Calculated properties

clean (0001) facet of Ru, reaction C4H9S* → C4H9* + S* at a full inhibitor layer of butanethiol (bound by BuSH → C4H9S* + ½ H2; 5.7 per nm²), A = 1.57 nm² per cell by transition-state theory on optB88-vdW//r²SCAN+rVV10 (remark: r2SCAN+rVV10 missed its lab check on layers' densities and losses; the loss may only thin the layer; the product can fall back, so it assumes a further step that takes 1 s; the products may lie far above their lowest places) => log10(net TOF / s⁻¹) at 150 °C, without competing reactions -2.6, log10(net TOF / s⁻¹) at 250 °C, without competing reactions -2.1, log10(net TOF / s⁻¹) at 350 °C, without competing reactions -1.8, log10(net TOF / s⁻¹) at 450 °C, without competing reactions -1.5
a-SiO2 slab with 4.1 surface OH per nm², reaction O-H* + MoO2Cl2 → O-MoO2Cl* + HCl at a full inhibitor layer of dichlorodimethylsilane (bound by SiMe2Cl2 + H* → SiC2H6Cl* + HCl; 2.8 per nm²), 1.45 nm² periodic slab, gas held at 10 Pa by transition-state theory on r²SCAN+rVV10 (remark: not checked against measurements; one patch of a glass that a learned potential made; the slab has a lower form; with estimated vibrations) => log10(net TOF / s⁻¹) at 250 °C, without competing reactions -4.9, log10(net TOF / s⁻¹) at 400 °C, without competing reactions -4.0, log10(net TOF / s⁻¹) at 550 °C, without competing reactions -3.4
amorphous Si3N4 with 4.3 NH2 and 4.3 NH per 100 Å² of surface, reaction [C7H5O2]* + MoCl5 → Cl* + [C7H5O2]MoCl4 at a full inhibitor layer of benzoic acid (bound by PhCOOH + NH2* → C7H5O2* + NH3; 4.3 per nm²), 1.16 nm² periodic slab, gas held at 10 Pa by transition-state theory on r²SCAN+rVV10 (remark: not checked against measurements; from a constrained structure, not a true saddle; its edge-sharing tetrahedra may be unusually reactive; one patch of a glass that a learned potential made; the final products' energy is unknown; the slab has a lower form; with estimated vibrations) => log10(net TOF / s⁻¹) at 250 °C, without competing reactions -37.0, log10(net TOF / s⁻¹) at 400 °C, without competing reactions -29.2, log10(net TOF / s⁻¹) at 550 °C, without competing reactions -24.3
amorphous Al2O3 with 7.2 OH per nm², reaction Ru(tmm)(CO)3 → Ru(tmm)(CO)2* + CO (Ru(tmm)(CO)3 = tricarbonyl(trimethylenemethane)ruthenium) at a full inhibitor layer of acetylacetone (enol) (bound by Hacac + OH* → C5H7O2* + H2O; 3.6 per nm²), 1.11 nm² cell, gas at 10 Pa by transition-state theory on ωB97M-V//r²SCAN+rVV10 (remark: not checked against measurements; a higher saddle may lie on the way; a surface atom is drawn up, over an unknown barrier; an unconfirmed saddle; one patch of a glass that a learned potential made; the slab has a lower form; with estimated vibrations) => log10(net TOF / s⁻¹) at 150 °C, without competing reactions -23.3, log10(net TOF / s⁻¹) at 250 °C, without competing reactions -18.9, log10(net TOF / s⁻¹) at 350 °C, without competing reactions -15.9
bare W(110), reaction MoF6 → MoF4* + F* + F* (in which further bonds part too), 1.13 nm² cell, gas at 10 Pa by transition-state theory on rev-vdW-DF2//r²SCAN+rVV10 (remark: this method missed its lab check on sticking probabilities; a higher saddle may lie on the way; a structure isn't fully relaxed; its electronic state is in doubt; other bonds change too; the saddle may be that of another motion; with estimated vibrations) => log10(net TOF / s⁻¹) at 150 °C, without competing reactions 4.2, log10(net TOF / s⁻¹) at 250 °C, without competing reactions 4.2, log10(net TOF / s⁻¹) at 350 °C, without competing reactions 4.2, log10(net TOF / s⁻¹) at 450 °C, without competing reactions 4.1
a-HfO2 slab with 6.7 surface OH per nm², reaction [C2H2N3]* + Hf(NMe2)4 → NMe2* + [C2H2N3]Hf(NMe2)3* (Hf(NMe2)4 = tetrakis(dimethylamido)hafnium) at a full inhibitor layer of 1,2,4-triazole (bound by triazole + OH* → C2H2N3* + H2O; 4.2 per nm²), less one molecule per cell,, 1.19 nm² periodic slab, gas held at 10 Pa by transition-state theory on rev-vdW-DF2//r²SCAN+rVV10 (remark: not checked against measurements; from a constrained structure, not a true saddle; one patch of a glass that a learned potential made; the product can fall back, so it assumes a further step that takes 1 s; with estimated vibrations) => log10(net TOF / s⁻¹) at 150 °C, without competing reactions -13.1, log10(net TOF / s⁻¹) at 250 °C, without competing reactions -14.4, log10(net TOF / s⁻¹) at 350 °C, without competing reactions -15.5